| Formula | System | Functional | Remark | Ground-state Si partial charge from intrinsic atomic orbitals [e] |
|---|---|---|---|---|
| HfO$_{2}$/SiO$_{2}$ on (001) Si$_{0.75}$Ge$_{0.25}$ coherently strained to silicon | Si atom (bonded to 2 O at 1.64 to 1.66 Å, 1 Si at 2.31 Å and 1 Ge at 2.33 Å; bonded to the added O; 0.7 Å into the Si0.75Ge0.25 from the Si0.75Ge0.25/SiO2 interface at the channel's upper face) at a Si dangling bond (backed by one Ge, one O and one Si) with added OH (charge 0; 0.2 Å into the amorphous SiO2 from the Si0.75Ge0.25/SiO2 interface at the channel's upper face) in a stack | HSE06 | one small model of the interface; the alloy is an ordered stand-in | 1.07 |